Calculated properties

freestanding HfO2 membrane with (001) faces and 6 cation layers, derived from the polar oIII polymorph (Pca2_1), c as the polar axis, each termination takes up 3 H2O per cell of area 26 Å², terminations named for their as-cleaved polarity / LDA on r2SCAN+rVV10 geometries (remark: not checked against measurements; the film left that phase as it relaxed, and what it became depends on the search; some molecules are loosely bound and turn easily; sensitive to the arrangement of H) / vacuum-level shift on going from the negatively to the positively polarised face -1.31 eV
freestanding Hf0.5Zr0.5O2 membrane with (111) faces and 5 cation layers, derived from the polar oIII polymorph (Pca2_1), polarization along the c axis, alternating Hf/Zr layers, coverage of 5 H2O per 45 Å² on each surface / LDA on r2SCAN+rVV10 geometries (remark: not checked against measurements; some molecules are loosely bound and turn easily; sensitive to the arrangement of H) / vacuum-level shift on going from the negatively to the positively polarised face -2.43 eV